Simulation summary

Task: estimate the transition-state theory on ωB97M-V//r²SCAN+rVV10 result for the reaction Mo(MeCp)(CO)2(NO) → Mo(MeCp)(CO)(NO)* + CO (Mo(MeCp)(CO)2(NO) = dicarbonyl(methylcyclopentadienyl)(nitrosyl)molybdenum) at a full inhibitor layer of (dimethylamino)trimethylsilane (bound by SiMe3(NMe2) + H* → SiC3H9* + C2H7N; 2.8 per nm²), less one molecule per cell, on amorphous SiO$_2$ with 4.1 OH/nm² (supercell area 1.45 nm², p$_{gas}$ = 10 Pa) (remark: not checked against measurements; an unconfirmed saddle; one patch of a glass that a learned potential made; the slab has a lower form; with estimated vibrations).
Answer: log10 k$_{fwd}$ (k$_{fwd}$ in s⁻¹, adsorbed reactant) at 250 °C -1.4

Task: estimate the transition-state theory on ωB97M-V//r²SCAN+rVV10 result for the reaction N-H* + HfCl4 → N-HfCl3* + HCl at a full inhibitor layer of aniline (bound by aniline + NH2* → C6H6N* + NH3; 3.8 per nm²), less one molecule per cell, on aminated monoclinic HfO$_2$(001) with 3.8 × 10¹⁴ cm⁻² bridging NH$_2$ and 3.8 × 10¹⁴ cm⁻² bridging OH (supercell area 1.06 nm², p$_{gas}$ = 10 Pa) (remark: not checked against measurements; the slab has a lower form; with estimated vibrations).
Answer: log10 k$_{fwd}$ (k$_{fwd}$ in s⁻¹, adsorbed reactant) at 250 °C -0.2

Task: estimate the transition-state theory on rev-vdW-DF2//r²SCAN+rVV10 result for the reaction Cu(dmap)2 → C10H23CuN2O2* + H* (by C-H scission, with the H going to the surface's N; Cu(dmap)2 = bis(1-dimethylamino-2-propoxo)copper) on pristine TiN(100) (supercell area 1.78 nm², p$_{gas}$ = 10 Pa) (remark: this method missed its lab check on sticking probabilities; the adsorbed molecule has a nearly broken bond; with estimated vibrations).
Answer: log10 k$_{fwd}$ (k$_{fwd}$ in s⁻¹, adsorbed reactant) at 250 °C 0.1

Task: estimate the transition-state theory on rev-vdW-DF2//r²SCAN+rVV10 result for the reaction Mo(NMe2)4 → Mo(NMe2)3* + NMe2* (Mo(NMe2)4 = tetrakis(dimethylamido)molybdenum) at a full inhibitor layer of aniline (bound by aniline → C6H6N* + ½ H2; 2.7 per nm²) on clean (110) surface of tungsten (supercell area 1.48 nm², p$_{gas}$ = 10 Pa) (remark: not checked against measurements; from a constrained structure, not a true saddle; its electronic state is in doubt; with estimated vibrations).
Answer: log10 k$_{fwd}$ (k$_{fwd}$ in s⁻¹, adsorbed reactant) at 250 °C -30.4